Calculated properties

| compound | symmetry | theory | permittivity at 633 nm (ε1) | permittivity at 633 nm (ε2) |
|---|---|---|---|---|
| BaNiIn2 | Cmcm, No. 63 | DFT (r2SCAN) | -1.2 | 11 |
| Pt5SnP | P4/mmm | DFT (r2SCAN) | 7.8 | 21 |